We ran r²SCAN on a (110)-oriented surface of copper cobaltite (#141) and found that its surface energy is 1.64 J/m2.
We ran r²SCAN+rVV10 on the (210) surface of orthorhombic MgSiN2 (Pna21) (remark: may be polar) and found that its surface energy is 2.52 J/m2.
We ran r²SCAN on a (105)-oriented surface of CuRb3O2F2 (#71) and found that its surface energy is 0.31 J/m2.
We ran r²SCAN on the (021) surface of TbReCo (Cmcm) and found that its surface energy is 1.94 J/m2.